compound; space group; case; functional; remark; result; measured
GaAlNAs; P3m1, trigonal; neutral aluminum self-interstitial, 36-atom supercell; PBE; -; density of states within about 0.4 eV of the Fermi level 0.147 states/eV per atom; -
LiFeP; P4/nmm, tetragonal; phosphorus-site antimony, 1/8 substitution; rev-vdW-DF2; doubtful; density of states within about 0.4 eV of the Fermi level 0.513 states/eV per atom; -
YSi2; P6/mmm; -; AM05; -; density of states within about 0.4 eV of the Fermi level 0.521 states/eV per atom; -
ordered Na₀.₅Li₀.₅AuGe; Imm2, orthorhombic; neutral missing sodium atom, 24-atom supercell; PBEsol; -; density of states within about 0.4 eV of the Fermi level 0.320 states/eV per atom; -
Zn3CdO4; Pm-3m; -; PBEsol; -; density of states within about 0.4 eV of the Fermi level 0.032 states/eV per atom; -
PtCuAl2; P4mm; Au substituting for Pt, 1 in 8; PBEsol; -; density of states within about 0.4 eV of the Fermi level 0.329 states/eV per atom; -
TaWS₂Se₂; P3m1, trigonal; -; PBE+D3(BJ); -; density of states within about 0.4 eV of the Fermi level 0.353 states/eV per atom; -
Fe₃RuZn₂Ge₂; I4mm, tetragonal; -; LDA; -; "density of states within about 0.4 eV of the Fermi level 0.997 states/eV per atom; spin polarisation near the Fermi level -47.94 %; largest spin moment on one atom 1.650 μB"; -
TiRhCoAl; P4mm; neutral Al vacancy, 32-atom cell; PBEsol; -; density of states within about 0.4 eV of the Fermi level 0.548 states/eV per atom; -
MoAl₁₂; Im-3, cubic; neutral boron interstitial defect, 26-atom supercell; RPBE; -; density of states within about 0.4 eV of the Fermi level 0.296 states/eV per atom; -
ordered Hf₀.₅Ti₀.₅IrSi₂; Pm, monoclinic; neutral missing silicon atom (site 3 of 4), 32-atom supercell; r2SCAN; -; density of states within about 0.4 eV of the Fermi level 0.476 states/eV per atom; -
ordered Hf₀.₂₅Ti₀.₇₅Si; Pm, monoclinic; hafnium-site tungsten, 1/4 substitution; optB88-vdW; -; density of states within about 0.4 eV of the Fermi level 0.423 states/eV per atom; -
TaWS₄; -; sheet; PBE; -; density of states within about 0.4 eV of the Fermi level 0.403 states/eV per atom; -
ordered W₀.₅Mo₀.₅Te₂; Pmn2₁, orthorhombic; -; r2SCAN+rVV10; -; density of states within about 0.4 eV of the Fermi level 0.255 states/eV per atom; -
ordered PtSi₀.₂₅Ge₀.₇₅; Pm, monoclinic; platinum-site silver (site 3 of 4), with 25% silver; WC; -; density of states within about 0.4 eV of the Fermi level 0.330 states/eV per atom; -
Fe₂OSe; Cmmm, orthorhombic; oxygen-site arsenic, 1/8 substitution; PBEsol; -; "density of states within about 0.4 eV of the Fermi level 0.896 states/eV per atom; net spin moment of the cell 0.003 μB; largest spin moment on one atom 2.605 μB"; -
SnPbSi₄Ge₆; C222, orthorhombic; -; PBEsol; -; "density of states within about 0.4 eV of the Fermi level 0.080 states/eV per atom; energy of mixing from SnSi2Ge3 and PbSi2Ge3 in the I-4m2 structure 0.863 meV/atom"; -
W₃GeSi₅; Fmm2, orthorhombic; -; r2SCAN+D3(BJ)-ATM; -; density of states within about 0.4 eV of the Fermi level 0.114 states/eV per atom; -
sudburyite (PdSb); P6₃/mmc, hexagonal; -; LDA; -; density of states within about 0.4 eV of the Fermi level 0.471 states/eV per atom; -
FeCo₂O₄; Imma, orthorhombic; cobalt-site manganese (4-fold site), with 12.5% manganese; r2SCAN; -; "density of states within about 0.4 eV of the Fermi level 0.203 states/eV per atom; spin polarisation near the Fermi level -24.27 %; net spin moment of the cell 34 μB; largest spin moment on one atom 4.390 μB"; -
Mn₂P; P-62m, hexagonal; -; r2SCAN+rVV10; -; "density of states within about 0.4 eV of the Fermi level 0.580 states/eV per atom; spin polarisation near the Fermi level -61.61 %; largest spin moment on one atom 3.144 μB"; ordered moment 1.68 μB (hexagonal, for Mn, 4.2 K, Mn II site)
Si₃C; C2/m, monoclinic; -; rSCAN; -; density of states within about 0.4 eV of the Fermi level 0.102 states/eV per atom; -
MAX-phase Mo₂GaC; -; gallium-site tin, +1.2% biaxial strain in the (0001) plane (indexed on the ordered cell), 12.5% Sn doping; PBEsol; -; density of states within about 0.4 eV of the Fermi level 0.591 states/eV per atom; -
Fe2Co3Ni3; P-4m2; Li substituting for Ni (next to 4 Co, 4 Fe and 4 Ni), 16.7% Li; PBEsol; -; "density of states within about 0.4 eV of the Fermi level 0.916 states/eV per atom; spin polarisation near the Fermi level -40.84 %; net spin moment of the cell 22.25 μB; largest spin moment on one atom 2.678 μB"; -